Computed values

r²SCAN predicts that AuInSn (No. 216) has an electron-phonon coupling constant λ of 0.468 and an electrons' mean free path at 300 K of 11.14 nm.
PBEsol predicts that Hf3InB (Pm-3m) (remark: doubtful: two programs disagree under PBEsol) has an electron-phonon coupling constant λ of 0.456.